Formula & Symmetry & Theory & Lattice constant a [Å] & Lattice constant c [Å] \\
\hline
barium strontium manganese oxide Ba$_2$SrMn$_3$O$_9$ & P6$_3$/mmc & PBE+U & 5.624 & 13.72 \\